Simulation summary

| Formula | Symmetry | Case | Theory | Remark | Result | measured |
|---|---|---|---|---|---|---|
| IrAgCd4Al2 | R3m | - | PBE | - | density of states within about 0.2 eV of the Fermi energy 0.370 states/eV per atom | - |
| tetragonal HfTaPtZn | #99 | - | PBEsol | - | density of states within about 0.2 eV of the Fermi energy 0.890 states/eV per atom; mean Fermi speed 3.750 10⁵ m/s | - |
| trigonal PbSi4C3Ge2 | #156 | - | PBEsol | - | density of states within about 0.2 eV of the Fermi energy 0.199 states/eV per atom | - |
| Si2C3 | R3m | - | rev-vdW-DF2 | - | density of states within about 0.2 eV of the Fermi energy 0.154 states/eV per atom | - |
| titanium(IV) selenide | - | free-standing 2D crystal | r2SCAN | doubtful | density of states within about 0.2 eV of the Fermi energy 0.178 states/eV per atom | - |
| orthorhombic MgSn2ZnO4 | #47 | on the lattice of MgCu2ZnO4 | PBE | - | density of states within about 0.2 eV of the Fermi energy 0.311 states/eV per atom | - |
| NbTi3Si4 | Pmmm | - | LDA | - | density of states within about 0.2 eV of the Fermi energy 0.567 states/eV per atom | - |
| orthorhombic Ti2IrCo2Al | #38 | -0.75% biaxial strain in the (100) plane | vdW-DF-cx | - | density of states within about 0.2 eV of the Fermi energy 0.766 states/eV per atom; total energy per atom referenced to zero strain 1.128 meV atom⁻¹; average in-plane stress (tensile positive) -1.774 GPa | - |
| hcp Re | P63/mmc | at 10 GPa | rSCAN | - | density of states within about 0.2 eV of the Fermi energy 0.787 states/eV per atom; mean Fermi speed 5.881 10⁵ m/s | - |
| ReSSe | - | free-standing 2D crystal | r2SCAN | - | density of states within about 0.2 eV of the Fermi energy 1.102 states/eV per atom | - |
| B2 ruthenium monoaluminide | - | - | r2SCAN | - | density of states within about 0.2 eV of the Fermi energy 0.759 states/eV per atom; mean Fermi speed 5.806 10⁵ m/s; direction-averaged ω_p 8.020 eV; bulk resistivity × MFP, directional mean 5.545 10⁻¹⁶ Ω m² | - |
| cubic elemental barium | #225 | - | PBEsol | - | density of states within about 0.2 eV of the Fermi energy 1.668 states/eV per atom; modulus of rigidity (Hill average) 4.75 GPa; polycrystalline Young's modulus (Hill) 12.04 GPa; elastic tensor component C11 10.24 GPa; elastic tensor component C12 7.75 GPa; elastic tensor component C44 10.60 GPa | Ba (Im-3m): shear modulus = 5 GPa; Ba (bcc, Im-3m): Young's modulus = 13 GPa |
| tetragonal In3PSb2 | #139 | - | LDA | - | density of states within about 0.2 eV of the Fermi energy 0.621 states/eV per atom | - |
| hexagonal LiIn7 | #187 | on the lattice of LiMg7 | LDA | - | density of states within about 0.2 eV of the Fermi energy 0.396 states/eV per atom | - |
| La2ScNb | Pmm2 | - | vdW-DF-cx | - | density of states within about 0.2 eV of the Fermi energy 1.392 states/eV per atom | - |
| TiNbCo4 | F-43m | - | WC | - | density of states within about 0.2 eV of the Fermi energy 1.504 states/eV per atom; maximum atom-resolved spin moment 0.000 Bohr magnetons | - |